First-principles data

Crystal & Symmetry & Theory & Calculated energy band gap [eV] & measured \\
\hline
Be3GePN5 & P1 & evGW0 & 5.65 & - \\
CoGeTe & No. 61 & HSE06 & 0.78 & band gap 0.6 eV (orthorhombic, approximate) \\
γ-magnesium orthogermanate & - & HSE06 & 5.22 & Mg2GeO4 (spinel, Fd-3m): optical gap 5.1 eV (film, spectroscopic ellipsometry) \\
BeAl10O16 & R3m & HSE06 & 6.94 & - \\